Calculations on a (100) slab of Li4CuNCl2 in Immm, orthorhombic (film thickness 9.0 Å) with r2SCAN+D3(BJ) yield a surface energy of 1.1 J/m².
With r2SCAN+SOC, we obtain for a (10-11) slab of Sr2CN2F2 in P-3m1, trigonal (film thickness 9.6 Å) a surface energy of 0.4 J/m².
Calculations on a (110) slab of Fe2CoPt2Ni in P4mm, tetragonal (film thickness 5.6 Å) with EAM (force field) yield a surface energy of 2.4 J/m².
With AM05, we obtain for a (110) slab of Sc3CP in Cmcm, orthorhombic (film thickness 13.3 Å) (remark: doubtful: it includes the strain energy of another functional's geometry) a surface energy of 1.9 J/m².
Calculations on a (100) slab of CdSnWO6 in P4_2nm, tetragonal (film thickness 4.8 Å) with GAM (remark: doubtful: it includes the strain energy of another functional's geometry) yield a surface energy of 0.6 J/m².
With r2SCAN meta-GGA, we obtain for a (10-10) slab of Ti2Pt3Cu3 in R32, rhombohedral (film thickness 10.1 Å) a surface energy of 2.0 J/m².
With DFT (PBEsol), we obtain for a (100) slab of LaCN2F in Cmcm, orthorhombic (film thickness 7.7 Å) a surface energy of 0.6 J/m².
Calculations on a (10-10) slab of ZrCoZn in P-62m, hexagonal (film thickness 17.6 Å) with DFT (PBEsol) yield a surface energy of 2.1 J/m².
With r2SCAN meta-GGA, we obtain for the (001) surface of TiVO4 in C2/m (6.2 Å film) a surface energy of 0.7 J/m².
With EAM (force field), we obtain for a (110) slab of CuAl4 in I4/mmm, tetragonal (film thickness 4.0 Å) a surface energy of 1.2 J/m².
Calculations on a (001) slab of Zr2BN in Cmcm, orthorhombic (film thickness 6.4 Å) with DFT (PBEsol) yield a surface energy of 2.8 J/m².
Calculations on a (100) slab of ErMn2Si2 in I4/mmm, tetragonal (film thickness 5.7 Å) with PET-OMat-S (machine-learned potential) yield a surface energy of 2.0 J/m².
Calculations on the (110) surface of Ag2In3Bi in Fmm2 (9.9 Å film) with SevenNet-l3i5 (machine-learned potential) yield a surface energy of 0.4 J/m².
With r2SCAN meta-GGA, we obtain for a (11-20) slab of ordered InAs0.4Sb0.6 in R-3m, rhombohedral (film thickness 6.1 Å) (remark: doubtful: it includes the strain energy of another functional's geometry) a surface energy of 0.5 J/m².
Calculations on the (010) surface of Ba3Ag2Sn2 in C2/m (9.9 Å film) with r2SCAN+SOC (remark: doubtful: it includes the strain energy of another functional's geometry) yield a surface energy of 0.6 J/m².
Calculations on a (100) slab of LaRuGe in P4/nmm, tetragonal (film thickness 12.9 Å) with DFT-LDA (remark: doubtful: it includes the strain energy of another functional's geometry) yield a surface energy of 1.4 J/m².
With r2SCAN+D3(BJ), we obtain for a (100) slab of MgAgZn2 in I-4m2, tetragonal (film thickness 6.1 Å) (remark: doubtful: the cell's symmetry or starting geometry may have kept it from a lower structure) a surface energy of 1.2 J/m².
With MS0, we obtain for a (001) slab of Bi2SSe2 in Pnma, orthorhombic (film thickness 5.8 Å) (remark: doubtful: it includes the strain energy of another functional's geometry) a surface energy of 0.3 J/m².
With r2SCAN+D3(BJ), we obtain for the (110) surface of HfS in I41md (8.3 Å film) a surface energy of 2.0 J/m².
Calculations on a (100) slab of Zn5S2SeTe2 in I-4m2, tetragonal (film thickness 6.1 Å) with r2SCAN+rVV10 yield a surface energy of 0.5 J/m².
Calculations on a (001) slab of KMnO4 in Pnma, orthorhombic (film thickness 11.1 Å) with HISS (remark: doubtful: it includes the strain energy of another functional's geometry) yield a surface energy of 0.1 J/m².
With HSE06 hybrid DFT, we obtain for a (100) slab of ZrNbGa in P4/nmm, tetragonal (film thickness 3.8 Å) (remark: doubtful: it includes the strain energy of another functional's geometry) a surface energy of 2.2 J/m².
With r2SCAN meta-GGA, we obtain for the (110) surface of ScPt2In in Fm-3m (11.5 Å film) a surface energy of 1.2 J/m².
With MACE-MPA-0 (machine-learned potential), we obtain for the (100) surface of Pt5Sn in C2/m (8.3 Å film) a surface energy of 1.6 J/m².
With HSE12s, we obtain for a (001) slab of Ru2Si in C2/m, monoclinic (film thickness 16.2 Å) (remark: doubtful: it includes the strain energy of another functional's geometry) a surface energy of 2.4 J/m².
With r2SCAN meta-GGA, we obtain for a (11-20) slab of PtAgCu5Al in R3m, rhombohedral (film thickness 8.3 Å) a surface energy of 1.4 J/m².
Calculations on a (100) slab of Ag7Cu2 in P-1, triclinic (film thickness 4.8 Å) with HSE06 hybrid DFT (remark: doubtful: it includes the strain energy of another functional's geometry) yield a surface energy of 1.0 J/m².
With DFT (PBEsol), we obtain for a (010) slab of Ir7Rh3 in C2/m, monoclinic (film thickness 5.7 Å) a surface energy of 3.2 J/m².
Calculations on a (10-11) slab of Sc6BiO12 in R-3, rhombohedral (film thickness 11.9 Å) with HSEsol (remark: doubtful: it includes the strain energy of another functional's geometry) yield a surface energy of 1.3 J/m².
Calculations on a (100) slab of KNaLaNbO5 in P4/nmm, tetragonal (film thickness 5.8 Å) with HSE12s (remark: doubtful: it includes the strain energy of another functional's geometry) yield a surface energy of 0.8 J/m².
Calculations on a (110) slab of Hf2InB2 in Cmmm, orthorhombic (film thickness 12.1 Å) with DFT (PBEsol) yield a surface energy of 2.4 J/m².
With BLYP, we obtain for a (10-11) slab of Ir3Cu2 in R-3m, rhombohedral (film thickness 6.9 Å) (remark: doubtful: it includes the strain energy of another functional's geometry) a surface energy of 1.9 J/m².